rhombohedral BaNaNbO<sub>6</sub>Ti [R3m]; DFT-HSE06; cell volume per atom 12.6 Å³ per atom
monoclinic Al<sub>8</sub>Li<sub>4</sub>N<sub>16</sub>Nb<sub>3</sub>V [P2<sub>1</sub>]; DFT-r2SCAN; cell volume per atom 11.2 Å³ per atom